First-principles data

Compound  Symmetry  Theory  Zero-frequency electronic refractive index  High-frequency dielectric constant ε∞  Refractive index at 589 nm  Birefringence Δn at long wavelengths  Birefringence Δn at 589 nm  Abbe number (νd)
NdPaO4  R-3m  r2SCAN shifted to the HSE06 gap  2.13  4.52  2.17  0.045  0.044  34